Computed values

ωB97M-V//ωB97X-D3(BJ) gives the reaction C4H2(g) + e⁻ → CHCCC(g) + H⁻(g) (parent molecule: butadiyne) (remark: not checked against measurements) a 0 K thermochemical limit for the reaction of 4.76 eV. CCSD(T)//ωB97X-D3(BJ) gives ion-pair production in the gas phase (e + SiCl(OH) → SiCl⁺ + OH⁻ + e) (remark: not checked against measurements) a 0 K thermochemical limit for the reaction of 10.83 eV. CCSD(T)//ωB97X-D3(BJ) gives the gas-phase dissociative ionization e⁻ + LaEtCl2 → LaEtCl⁺ + Cl + 2 e⁻ (remark: not checked against measurements) a 0 K thermochemical limit for the reaction of 10.61 eV. r²SCAN-D4//ωB97X-D3(BJ) gives the gas-phase ion-pair formation e⁻ + GeCl2(NEtMe) → GeCl(NEtMe)⁺ + Cl⁻ + e⁻ (remark: not checked against measurements) a 0 K thermochemical limit for the reaction of 6.76 eV. r²SCAN-D4//ωB97X-D3(BJ) predicts that the gas-phase dissociative ionization e⁻ + SiMe3(tBu) → SiMe3 + tBu⁺ + 2 e⁻ (remark: not checked against measurements) has a 0 K thermochemical limit for the reaction of 9.88 eV. PBE0-D3(BJ)//ωB97X-D3(BJ) gives the gas-phase dissociative electron attachment e⁻ + IrCp(CO)(OH2) → IrCp(CO)⁻ + H2O (remark: not checked against measurements) a 0 K thermochemical limit for the reaction of -0.76 eV. r²SCAN-D4//ωB97X-D3(BJ) gives the gas-phase dissociative ionization e⁻ + AlCl(NMe2) → AlCl⁺ + NMe2 + 2 e⁻ (remark: not checked against measurements) a 0 K thermochemical limit for the reaction of 10.99 eV. r²SCAN-D4//ωB97X-D3(BJ) predicts that the gas-phase dissociative electron attachment e⁻ + SO(OH)2 → S(OH)2 + O⁻ (parent molecule: sulfurous acid) (remark: not checked against measurements) has a 0 K thermochemical limit for the reaction of 3.62 eV.